Crystal; Case; Method; Remark; net per-cycle Rh growth at 100 °C [atoms/nm²]
thermal ALD of Rh on Rh(111) from Rh(hfac)(CO)2, then CH3CH2I, then H2; doses: 10 Pa for 2 s then 100 Pa for 10 s then 100 Pa for 10 s, with 5 s purges, hfac: hexafluoroacetylacetonate; a mean-field microkinetic model on r2SCAN+rVV10//rev-vdW-DF2 (worse than guessing on published processes); "this model missed its lab check; the model has no sink for the precursor's carbon, so any that stays limits growth; the slab's lower magnetic state isn't used; no growth of Rh, with solid C favoured; that may be false, as this functional puts deposition too far uphill"; 0.00